Calculated properties

1. Cu2AuVS4 (P-42m): DFT-HSE06 computed minimum direct energy gap 2.00 eV
2. monoclinic Ca2NiIrO6 (C2/m, No. 12): DFT-r2SCAN formation enthalpy -1.92 eV/atom
3. tetragonal ordered Ba0.5Sr0.5MoO3 (P4/mmm, No. 123), treated as non-magnetic: DFT-r2SCAN bulk modulus B 198 GPa
4. rhombohedral KScTe2 (R-3m, No. 166): DFT-HSE06 formation enthalpy -1.45 eV/atom